## first transition state in the aqueous cleavage of the Si-O bond of Si(OH)2-O in the ring Si(OH)2O(SiH2O)2 (a cluster model of strained SiO2) by HF with HCl, 3 further explicit waters, etchant at 1 mol/L, its parts already together, associative path; at this point: Si-F forms and H transfer
ωB97M-V/SMD//B3LYP-D4 results
Wiberg bond order between the central Si and the leaving O: 0.69
intrinsic atomic orbital (IAO) charge on the Si center: 1.91 e
IAO atomic charge on the departing O atom: -1.02 e
Wiberg index for the partially formed Si-F bond: 0.23

## first transition state for acid hydrolysis with H₃O⁺ of the SiO₂ cluster model Si(OSiH₃)F₂-OSiH₃ at its Si-O bond, in water, 1 further explicit water, etchant at 1 mol/L, associative path; at this point: Si-O forms
ωB97M-V/SMD//B3LYP-D4 results
Wiberg bond order between the central Si and the leaving O: 0.76
intrinsic atomic orbital (IAO) charge on the Si center: 2.02 e
IAO atomic charge on the departing O atom: -1.02 e
Wiberg index for the partially formed Si-O bond: 0.21

## the intermediate in the aqueous cleavage of the Si-O bond of Si(CH3)2(OH)-OSi(OH)3 (a cluster model of a low-k organosilicate) by H3PO4 with H3O⁺, 3 further explicit waters, etchant at 1 mol/L, its parts already together, associative path; at this point: adduct
ωB97M-V/SMD//B3LYP-D4 results
Wiberg bond order between the central Si and the leaving O: 0.70
intrinsic atomic orbital (IAO) charge on the Si center: 1.66 e
IAO atomic charge on the departing O atom: -1.00 e

## the first transition state in the aqueous cleavage of the Si-O bond of SiF3-OSi(OH)3 (a cluster model of SiO2) by water (helped by acetic acid), 3 further explicit waters, etchant at 1 mol/L, associative path; at this point: Si-O forms
ωB97M-V/SMD//B3LYP-D4 results
Wiberg bond order between the central Si and the leaving O: 0.76
intrinsic atomic orbital (IAO) charge on the Si center: 2.08 e
IAO atomic charge on the departing O atom: -1.02 e
Wiberg index for the partially formed Si-O bond: 0.23

## the first transition state in the aqueous cleavage of the Si-O bond of Si(OSiH3)(OH)2-OSiH3 (a cluster model of SiO2) by H3PO4, 2 further explicit waters, etchant at 1 mol/L, associative path; at this point: Si-O forms
ωB97M-V/SMD//B3LYP-D4 results
Wiberg bond order between the central Si and the leaving O: 0.65
intrinsic atomic orbital (IAO) charge on the Si center: 1.90 e
IAO atomic charge on the departing O atom: -1.03 e
Wiberg index for the partially formed Si-O bond: 0.24

## first TS of the aqueous Si(OH)F₂-OSiH₃ + HF reaction (Si-O bond breaking, cluster model of SiO₂), 1 further explicit water, etchant at 1 mol/L, associative path; at this point: Si-F forms and H transfer
ωB97M-V/SMD//B3LYP-D4 results
Wiberg bond order between the central Si and the leaving O: 0.73
intrinsic atomic orbital (IAO) charge on the Si center: 2.02 e
IAO atomic charge on the departing O atom: -1.02 e
Wiberg index for the partially formed Si-F bond: 0.25

## the third intermediate in the aqueous cleavage of the Si-O bond of SiF3-OHf(OH)3 (a cluster model of a silicate of Hf) by HF with H3O⁺, 3 further explicit waters, etchant at 1 mol/L, its parts already together, associative path; at this point: adduct
ωB97M-V/SMD//B3LYP-D4 results
Wiberg bond order between the central Si and the leaving O: 0.48
intrinsic atomic orbital (IAO) charge on the Si center: 1.99 e
IAO atomic charge on the departing O atom: -0.82 e

## second transition state in the aqueous cleavage of the Si-O bond of Si(OSiH₃)(OH)₂-OH (a cluster model of SiO₂) by HF₂⁻ with NH₄⁺, 3 further explicit waters, etchant at 1 mol/L, its parts already together, associative path; at this point: H transfer
ωB97M-V/SMD//B3LYP-D4 results
remark: the vibrations don't confirm a saddle
Wiberg bond order between the central Si and the leaving O: 0.69
intrinsic atomic orbital (IAO) charge on the Si center: 1.91 e
IAO atomic charge on the departing O atom: -0.88 e

## the second intermediate in the aqueous cleavage of the Si-O bond of SiF3-OSiF3 (a cluster model of SiO2) by water (helped by H3PO4), 3 further explicit waters, etchant at 1 mol/L, associative path; at this point: adduct
ωB97M-V/SMD//B3LYP-D4 results
Wiberg bond order between the central Si and the leaving O: 0.62
intrinsic atomic orbital (IAO) charge on the Si center: 2.02 e
IAO atomic charge on the departing O atom: -1.02 e

## second intermediate in the aqueous cleavage of the Si-O bond of Si-OH at a corner of the cage Si4O6, whose other corners bear H (a cluster model of SiO2) by HF2⁻, 3 further explicit waters, etchant at 1 mol/L, associative path; at this point: adduct
ωB97M-V/SMD//B3LYP-D4 results
Wiberg bond order between the central Si and the leaving O: 0.40
IAO atomic charge on the departing O atom: -0.70 e

## first intermediate in the aqueous cleavage of the Si-O bond of Si(OSiH3)(OH)2-OH (a cluster model of SiO2) by HF with H3PO4, 3 further explicit waters, etchant at 1 mol/L, its parts already together, associative path; at this point: adduct
ωB97M-V/SMD//B3LYP-D4 results
Wiberg bond order between the central Si and the leaving O: 0.65
intrinsic atomic orbital (IAO) charge on the Si center: 1.91 e
IAO atomic charge on the departing O atom: -0.85 e
Wiberg bond index of the newly formed Si–F bond: 0.47

## first transition state in the aqueous cleavage of the Si-O bond of Si(OH)3-OC(O)CH3 (a cluster model of deposited SiO2) by H3PO4, 3 further explicit waters, etchant at 1 mol/L, associative path; at this point: Si-O forms
ωB97M-V/SMD//B3LYP-D4 results
Wiberg bond order between the central Si and the leaving O: 0.55
intrinsic atomic orbital (IAO) charge on the Si center: 1.90 e
IAO atomic charge on the departing O atom: -0.67 e
Wiberg index for the partially formed Si-O bond: 0.24

## the second intermediate in the aqueous cleavage of the Si-O bond of Si(OH)2F-OSi(OH)3 (a cluster model of SiO2) by water, 2 further explicit waters, in pure water, associative path; at this point: adduct
ωB97M-V/SMD//B3LYP-D4 results
Wiberg bond order between the central Si and the leaving O: 0.55
intrinsic atomic orbital (IAO) charge on the Si center: 1.92 e
IAO atomic charge on the departing O atom: -1.04 e

## third transition state in the aqueous cleavage of the Si-O bond of SiF3-OAl(OH)3⁻ (a cluster model of a silicate of Al) by HF2⁻, 3 further explicit waters, etchant at 1 mol/L, associative path; at this point: H transfer
ωB97M-V/SMD//B3LYP-D4 results
remark: continuum solvation is poor at so high a charge
Wiberg bond order between the central Si and the leaving O: 0.47
intrinsic atomic orbital (IAO) charge on the Si center: 1.98 e
IAO atomic charge on the departing O atom: -0.89 e

## second intermediate in the aqueous cleavage of the Si-O bond of Si(OH)3-OSi(CH3)3 (a cluster model of a silylated oxide or low-k film) by HF with H3O⁺, 3 further explicit waters, etchant at 1 mol/L, its parts already together, associative path; at this point: adduct
ωB97M-V/SMD//B3LYP-D4 results
Wiberg bond order between the central Si and the leaving O: 0.44
intrinsic atomic orbital (IAO) charge on the Si center: 1.94 e
IAO atomic charge on the departing O atom: -0.83 e
Wiberg bond index of the newly formed Si–F bond: 0.52

## aqueous H₃PO₄-assisted hydrolysis intermediate for Si-O bond scission in the SiO₂ model cluster Si(OH)₃-OSi(OSiH₃)₃, 3 further explicit waters, etchant at 1 mol/L, associative path; at this point: adduct
ωB97M-V/SMD//B3LYP-D4 results
Wiberg bond order between the central Si and the leaving O: 0.60
intrinsic atomic orbital (IAO) charge on the Si center: 1.89 e
IAO atomic charge on the departing O atom: -1.02 e

## intermediate in the aqueous cleavage of the Si-O bond of Si(CH3)2(OH)-OSiH3 (a cluster model of a low-k organosilicate) by HO2⁻ (keeping its O-O bond), 3 further explicit waters, etchant at 1 mol/L, associative path; at this point: adduct
ωB97M-V/SMD//B3LYP-D4 results
Wiberg bond order between the central Si and the leaving O: 0.49
intrinsic atomic orbital (IAO) charge on the Si center: 1.64 e
IAO atomic charge on the departing O atom: -1.02 e

## first transition state for hydrolysis of the Si-O bond of the SiO₂ cluster model Si(OSiH₃)(OH)₂-OSiH₃ in aqueous solution, 6 further explicit waters, in pure water, associative path; at this point: Si-O forms and H transfer
ωB97M-V/SMD//B3LYP-D4 results
Wiberg bond order between the central Si and the leaving O: 0.58
intrinsic atomic orbital (IAO) charge on the Si center: 1.86 e
IAO atomic charge on the departing O atom: -1.04 e
Wiberg index for the partially formed Si-O bond: 0.43

## second intermediate in the aqueous cleavage of the Si-O bond of Si(C6H5)(OH)2-OSiH3 (a cluster model of a low-k film or a silane's monolayer) by HF2⁻, 3 further explicit waters, etchant at 1 mol/L, associative path; at this point: adduct
ωB97M-V/SMD//B3LYP-D4 results
Wiberg bond order between the central Si and the leaving O: 0.39
intrinsic atomic orbital (IAO) charge on the Si center: 1.82 e
IAO atomic charge on the departing O atom: -0.88 e
Wiberg bond index of the newly formed Si–F bond: 0.50

## second transition state in the aqueous cleavage of the Si-O bond of SiF3-OTi(OH)3 (a cluster model of a silicate of Ti) by H3PO4, 3 further explicit waters, etchant at 1 mol/L, associative path; at this point: 2 H transfers
ωB97M-V/SMD//B3LYP-D4 results
Wiberg bond order between the central Si and the leaving O: 0.65
intrinsic atomic orbital (IAO) charge on the Si center: 2.00 e
IAO atomic charge on the departing O atom: -0.88 e

## the intermediate in the aqueous cleavage of the Si-O bond of Si(OH)2-O in the ring Si(OH)2O(SiH2O) (a cluster model of strained SiO2) by HF2⁻ with NH4⁺, 3 further explicit waters, etchant at 1 mol/L, its parts already together, associative path; at this point: adduct
ωB97M-V/SMD//B3LYP-D4 results
Wiberg bond order between the central Si and the leaving O: 0.47
intrinsic atomic orbital (IAO) charge on the Si center: 1.90 e
IAO atomic charge on the departing O atom: -1.04 e
Wiberg bond index of the newly formed Si–F bond: 0.52

## third saddle point on the aqueous path for Si-O bond breaking in Si(OH)₃-OSi(OSiH₃)₃ (cluster model for SiO₂) by HF and H₃O⁺, 3 further explicit waters, etchant at 1 mol/L, its parts already together, associative path; at this point: Si-O breaks
ωB97M-V/SMD//B3LYP-D4 results
Wiberg bond order between the central Si and the leaving O: 0.20
intrinsic atomic orbital (IAO) charge on the Si center: 1.97 e
IAO atomic charge on the departing O atom: -0.86 e

## third intermediate, aqueous hydrolysis of Si-O in Si(OH)₂F-OSiH₃ (cluster model of SiO₂), 4 further explicit waters, in pure water, associative path; at this point: adduct
ωB97M-V/SMD//B3LYP-D4 results
Wiberg bond order between the central Si and the leaving O: 0.40
intrinsic atomic orbital (IAO) charge on the Si center: 1.92 e
IAO atomic charge on the departing O atom: -0.88 e

## the fourth transition state in the aqueous cleavage of the Si-O bond of SiF3-OTi(OH)3 (a cluster model of a silicate of Ti) by HF2⁻, 3 further explicit waters, etchant at 1 mol/L, associative path; at this point: Si-O breaks
ωB97M-V/SMD//B3LYP-D4 results
Wiberg bond order between the central Si and the leaving O: 0.04
intrinsic atomic orbital (IAO) charge on the Si center: 2.09 e
IAO atomic charge on the departing O atom: -0.79 e